Calculated properties

Crystal	Space group	System	Method	Remark	Result
TaB	Cmcm	-	r2SCAN	-	N(E) within ~0.2 eV of EF 0.197 states/eV per atom; average Fermi velocity 6.922 10⁵ m/s
WFeRu6	P4/mmm	+3.38% shear strain between [001] and [110]	HSE06	not the ground state	N(E) within ~0.4 eV of EF 0.829 states/eV per atom; maximum spin magnetic moment on a single atom 3.421 Bohr magnetons
Y2Zr2BiSb	No. 107	-	r2SCAN	-	N(E) within ~0.4 eV of EF 0.900 states/eV per atom; energy relative to the ordered Cmcm structure -2.524 meV atom⁻¹
tantalum(IV) carbide	No. 189	-	rev-vdW-DF2	-	calculated band gap Eg 0.00 eV
NbPt2SSe5	Cm	-	HSE06+D3(BJ)	doubtful: it includes the strain energy of another functional's geometry	enthalpy of formation -0.55 eV per atom
Hf4Mo	No. 166	at the lattice parameters of Ta4Mo	r2SCAN	-	bulk modulus 212 GPa
HfZrB2	No. 123	-	PET-MAD-S 1.6 (machine-learned potential)	-	elastic stiffness coefficient c44 81.06 GPa; isotropic Poisson ratio (VRH) 0.250; longitudinal wave velocity of the polycrystalline aggregate 5.821 km s⁻¹; polycrystalline shear wave velocity 3.359 km s⁻¹; Debye temperature from elastic constants 456.1 K
Au2Al2SeS3	No. 5	-	PBEsol	doubtful	harmonic mean of the directional hole effective masses 0.631 m_e
ZnAlSbSe	No. 160	-	PBEsol+U	without LO-TO splitting	maximum zone-center phonon frequency (no LO-TO splitting) 346 cm⁻¹
V2CrMo3Mn6	No. 107	pressurized to 6 GPa	MACE-MPA-0 (machine-learned potential)	-	mean atomic volume 12.3 A^3/atom
Al4Nb3C6	No. 166	-	SevenNet-l3i5 (machine-learned potential)	-	elastic stiffness coefficient c44 119.6 GPa; isotropic Poisson ratio (VRH) 0.260; longitudinal wave velocity of the polycrystalline aggregate 8.309 km s⁻¹; polycrystalline shear wave velocity 4.731 km s⁻¹; Debye temperature from elastic constants 697.0 K
Cu3AsS3Se	No. 40	-	vdW-DF2	doubtful: it includes the strain energy of another functional's geometry	energy relative to the ordered Cm structure 2.283 meV atom⁻¹
CsRbHgTe	No. 93	-	TM	-	enthalpy of formation -0.77 eV per atom
Cu2AgSb	P4/mmm	-	r2SCAN	-	N(E) within ~0.2 eV of EF 0.285 states/eV per atom; G_VRH 26.16 GPa; Young's modulus E in the Hill approximation 72.57 GPa; elastic stiffness coefficient c11 155.1 GPa; elastic stiffness coefficient c12 85.20 GPa; elastic stiffness coefficient c13 87.00 GPa
C8H9NOS	No. 2	-	LDA	doubtful	CBM effective mass 3.47 m_e
InAl5As5Sb	No. 8	-0.8% axial strain in the [010] direction	B1WC	-	calculated band gap Eg 1.66 eV